crystal & system & theory & remark & ¹¹⁵In quadrupolar coupling constant C_Q [MHz] & quadrupolar asymmetry parameter η$_{Q}$ \\
\hline
a-InGaZnO$_{4}$ & In atom (bonded to 5 O; 3.99 Å from the defect) at interstitial H (charge -1; as a hydroxyl; nearest metals Zn at 2.4 Å, Zn at 2.5 Å, Zn at 2.6 Å, In at 2.6 Å and Ga at 2.8 Å) & DFT (r2SCAN) & such values missed their lab check, which had only other elements; a learned potential made the glass; it may ionize in a larger cell; metals trap two of the electrons, and in HSE06 such forms are almost never as stable as charge +1 & 109 & 0.31 \\